{"compound": "cubic O3Y2", "space_group": "#206", "system": "Al_Y–Hf_Y, charge 0, spin 1/2, on the Y site with 6 O at a mean 2.28 Å and the Y site with 6 O at a mean 2.28 Å, about C1 symmetry, nucleus: Y with 6 O at 2.26 to 2.35 Å, 3.8 Å from the atom with the most spin", "method": "r2SCAN on HSE06 geometries", "remark": "hardly checked against measurements for such a metal; the orbital term is left out, and may be large; the isotropic part lacks core polarization", "⁸⁹Y isotropic hyperfine coupling constant [MHz]": -18.6, "anisotropic ⁸⁹Y hyperfine parameter b (A∥ = a + 2b) [MHz]": -2.79}